reaction Ru(acac)2(CO)2* → Ru(acac)(CO)2* + acac* on Ru(0001) precovered with 7.5 H per nm², 1.59 nm² cell, acac: acetylacetonate; rev-vdW-DF2 (remark: the saddle is mainly another motion than the bond's breaking); length of the breaking Ru-O bond in the transition state 2.19 Å; magnitude of the imaginary vibrational wavenumber at the saddle point, slab kept rigid 91 cm-1; net Bader charge on the adsorbate in the activated complex -1.22 e; ZPE(TS) − ZPE(reactant state) -0.06 eV